DFT results

Formula	Space group	Case	Method	Remark	Result
AlGaCaS<sub>4</sub>	Cmcm	neutral native sulfur interstitial, 56-atom cell	optB88-vdW	-	theoretical widest gap in the density of states around E<sub>F</sub> 1.792 eV; theoretical energy gap between occupied and unoccupied states 1.792 eV
SnIn<sub>15</sub>Rh<sub>4</sub>Ca<sub>4</sub>	Amm2	-	HSE12s	-	DOS near E<sub>F</sub> (about ±0.4 eV) 0.194 states/eV per atom
Pb<sub>2</sub>Lu	I4/mmm	(100) slab, 7.7 Å film	DFT-PBEsol	-	vacuum work function 3.70 eV
CuGePSe	R3m	arsenic-for-selenium substitution, 1 in 13	SevenNet-0 (machine-learned potential)	-	substitutional energy 0.69 eV
Ga<sub>2</sub>Au<sub>2</sub>MgSr	P-3m1	-	PET-OMat-S (machine-learned potential)	-	V/N 21.9 A^3/atom
VBaO<sub>2</sub>H	P4/mmm	neutral barium vacancy defect, 30-atom cell	DFT (r2SCAN)	-	mean outward displacement of first-shell atoms from the defect site 0.036 angstrom; largest displacement magnitude among host-lattice atoms 0.077 angstrom
TaMoO4	I41md	(100) surface, 10.3 Å film	SCAN	-	vacuum work function 4.28 eV
SrRuO3	I4/mcm	Sc substituting for Ru, 1 in 8	HISS	-	net spin magnetisation per cell 15 Bohr magnetons; maximum site-projected spin moment 1.720 Bohr magnetons
Pd<sub>3</sub>Ge	Pnma	(010) slab, 11.6 Å film	PET-OMat-S (machine-learned potential)	-	surface energy 1.36 J/m^2
Y4InSe3	I4/mmm	-	DFT (r2SCAN)	-	unit-cell parameter a 5.891 angstrom; c 11.79 angstrom; calculated density 5.742 g/cm³; average nearest-neighbor distance 2.935 angstrom; minimum nearest-neighbour distance 2.917 angstrom
Nb<sub>2</sub>HfP	Cmcm	-	DFT-PBEsol	-	theoretical E<sub>g</sub> 0.00 eV
PbSnSe2	Cmmm	(100) surface, 10.6 Å film	DFT (r2SCAN)	doubtful	vacuum work function 4.20 eV
AgUBa<sub>3</sub>S<sub>6</sub>	R-3c	-	LDA+U	-	maximum site-projected spin moment 1.158 Bohr magnetons
Sc<sub>6</sub>AsP<sub>2</sub>Sb<sub>3</sub>	C2/m	neutral antimony vacancy defect (site 1 of 2), 36-atom cell	r2SCAN+D3(BJ)	-	DOS near E<sub>F</sub> (about ±0.4 eV) 0.304 states/eV per atom
Pt<sub>7</sub>Mg<sub>3</sub>	C2/m	-	DFT-PBEsol	without LO-TO splitting	highest optical phonon frequency at Γ 314 cm⁻¹
ZnNiRhHf	I-4m2	-	rVV10	-	DOS near E<sub>F</sub> (about ±0.4 eV) 0.402 states/eV per atom